Computed values

We ran DFT (r2SCAN) on Si_Rh at the RhAl(110)/α-quartz SiO<sub>2</sub>(0001) coincidence interface with O-terminated SiO<sub>2</sub> (one solute per 1.25 nm² of interface, lattice-matched at 10:6 surface cells with a 0° twist, mismatch strain of 0.9% and -1.1% taken up by SiO<sub>2</sub>) (remark: not checked against measurements; an idealized interface, with no sites tried inside the SiO2; the partner has distorted; the conductor would break within itself first; the fracture surfaces are metastable; the bare oxygen-rich face may have a lower form) and found that its free-surface segregation energy (substitutional, bulk RhAl reference, solute on the RhAl fracture face, negative = binding) is -5.17 eV.